Computed values

AlB3Sb2As2 (Pm, No. 6) by r2SCAN -> mean distance from B to its 4 nearest neighbours 2.251 Å, mean distance from Al to its 4 nearest neighbours 2.430 Å
AlBSbAs (Pm, No. 6) by r2SCAN -> mean distance from B to its 4 nearest neighbours 2.272 Å, mean distance from Al to its 4 nearest neighbours 2.513 Å
Sc3B2Al3N8 (Pm, No. 6) by r2SCAN -> mean distance from B to its 4 nearest neighbours 1.733 Å